DFT results

- (010) LuBiO$_4$ surface (C2/c), 10.9 Å slab: r2SCAN meta-GGA surface energy 1.44 J/m2
- CdAs$_2$ (cadmium diarsenide) (I4$_1$22), arsenic-site lead, on 1 of 16 sublattice sites: DFT (PBEsol) (remark: doubtful) net spin magnetic moment per cell 0.100 μ_B, max. atomic spin moment m$_s$ 0.009 μ_B
- Mo$_2$As$_2$P (Cm): DFT-LDA electronic density of states near the Fermi level (within about 0.4 eV) 0.430 states/eV per atom
- HfZrGa$_2$ (Cc): r2SCAN meta-GGA electronic density of states near the Fermi level (within about 0.4 eV) 0.527 states/eV per atom
- GeSi$_8$C (R3m): TPSS electronic density of states near the Fermi level (within about 0.4 eV) 0.072 states/eV per atom
- MnIr$_2$Ga$_4$ (C2/m): r2SCAN meta-GGA net spin moment 0.49 μ_B/atom
- Y3Ga2Ge2 (C2/m): WC E$_f$ -0.83 eV atom⁻¹
- Y$_6$Ge$_3$Se$_2$Te (C2/m), neutral yttrium-site vacancy (next to 3 Ge, 2 Se and 1 Te), 36-atom supercell, referenced to the pure elements: r2SCAN+D3(BJ)-ATM (remark: doubtful: it includes the strain energy of another functional's geometry) energy of formation 5.20 eV
- NaFeH$_3$ (P6$_3$/mmc), iron-site lithium, on 1 of 6 sublattice sites: SevenNet-l3i5 (machine-learned potential) substitution energy -0.74 eV
- In$_3$AlP$_2$Sb$_2$ (Amm2), neutral phosphorus on the antimony site (next to 4 In), supercell size: 32 atoms: r2SCANh calculated maximum gap around the Fermi energy 0.851 eV, calculated E$_{LUMO}$ − E$_{HOMO}$ 0.851 eV
- Ti2InN (P63/mmc), Hf substituting for Ti, 1 in 16: DFT (PBEsol) substitution energy 0.34 eV
- PdCo2Ge2 (P4/mbm): PBEsol+DMFT largest paramagnetic-state d-shell local moment at long times 0.173 μ_B, maximum short-time (τ = 0) d-shell moment 1.372 μ_B, ratio of the quasiparticle effective mass to the band mass 1.369
- (11-20) BaMgCu$_2$ surface (R-3m), 4.5 Å slab: DFT (PBEsol) (remark: doubtful) electronic density of states near the Fermi level (within about 0.2 eV) 0.392 states/eV per atom
- Al$_2$Te$_3$ (aluminium telluride) (R-3): r2SCAN meta-GGA bulk modulus B 43 GPa
- Ge$_7$S$_3$Se$_2$Te$_2$ (Cm), neutral selenium on the germanium site (site 5 of 7), 42-atom supercell, referenced to the pure elements: r2SCAN meta-GGA (remark: doubtful: it includes the strain energy of another functional's geometry) energy of formation 0.64 eV
- D019 Ni$_3$In, nickel-site copper, on 1 of 18 sublattice sites: HSE06 hybrid DFT (remark: doubtful) net spin magnetic moment per cell 9.52 μ_B
- Zr6AgGa (Pm-3): DFT (PBEsol) electronic density of states near the Fermi level (within about 0.4 eV) 0.930 states/eV per atom
- (100) BaSiTe$_3$ surface (P-1), 11.3 Å slab: PBEsol+D3(BJ) VBM depth below vacuum 4.71 eV
- Sc3Au2Al2Zn2 (Cm): r2SCAN-L electronic density of states near the Fermi level (within about 0.4 eV) 0.601 states/eV per atom
- Hf$_2$NbC$_3$ (P-3m1), niobium-site zirconium, on 1 of 4 sublattice sites: DFT-LDA (remark: doubtful: it includes the strain energy of another functional's geometry) substitution energy -0.68 eV
- Ag$_2$C$_2$N$_2$TeS (Pmn2$_1$): r2SCAN meta-GGA atomic volume 23.1 Å3/atom
- (100) PdAg$_2$ surface (Pnma), 11.5 Å slab: r2SCAN+SOC calculated bandgap 0.00 eV
- WTi$_2$IrO$_8$ (Cmm2), oxygen-site fluorine (site 2 of 4), x_F = 12.5%: PBEsol+DMFT largest paramagnetic-state d-shell local moment at long times 0.075 μ_B, maximum short-time (τ = 0) d-shell moment 1.203 μ_B
- (11-20) HfZrNb$_2$N$_4$ surface (P3m1), 4.6 Å slab: DFT (PBEsol) electronic density of states near the Fermi level (within about 0.2 eV) 0.696 states/eV per atom
- Cd$_5$Se$_3$Te$_2$ (R3m): AM05 (remark: doubtful: it includes the strain energy of another functional's geometry) E$_f$ -0.46 eV atom⁻¹
- Cd$_3$ZnS$_4$ (Amm2), neutral oxygen interstitial, supercell size: 32 atoms: DFT-LDA calculated maximum gap around the Fermi energy 0.883 eV, calculated E$_{LUMO}$ − E$_{HOMO}$ 0.883 eV
- Ta3Nb8 (C2/m), neutral Nb vacancy (next to 4 Nb and 4 Ta), 33-atom cell, Ta-rich: PET-MAD-S 1.6 (machine-learned potential) energy of formation 2.73 eV
- Ti6GaN (R-3), (11-20) surface, 11.5 Å film: DFT-LDA electronic density of states near the Fermi level (within about 0.2 eV) 1.263 states/eV per atom
- Ti2IrSi2 (C2/m), Ru substituting for Ir, 1 in 6: DFT (PBEsol) electronic density of states near the Fermi level (within about 0.4 eV) 0.633 states/eV per atom
- Ti3Pd3Si2Ge (P-6): mBEEF atomic volume 14.7 Å3/atom
- CaCo2As2 (P4/nmm), (100) surface, 8.1 Å film: DFT (PBEsol) net spin moment 0.00 μ_B/atom
- HfCo$_6$As$_4$ (P-6m2), neutral oxygen interstitial, supercell size: 33 atoms: DFT (PBEsol) electronic density of states near the Fermi level (within about 0.4 eV) 0.718 states/eV per atom